[HSE06-D3(BJ)//r2SCAN+rVV10] a-SiO2 (4.1 OH/nm²), reaction O-H* + SiH3(NiPr2) → O-SiH3* + HNiPr2 (SiH3(NiPr2) = (diisopropylamino)silane), 1.45 nm² of surface per supercell (remark: r2SCAN+rVV10 missed its lab check on barriers; one patch of a glass that a learned potential made; the reference surface relaxed to a lower form; the slab has a lower form): reaction barrier from the adsorbed state = 0.21 eV, apparent barrier (transition state vs. separated reactants) = -0.92 eV